First-principles data

α-molybdenum monoboride (-0.8% equibiaxial strain in (001)) was studied in PET-OMAD-S (machine-learned potential), where its energy difference ΔE with respect to the unstrained lattice equals 2.134 meV/atom and its average of the two in-plane principal stresses (tension taken as positive) equals -4.258 GPa.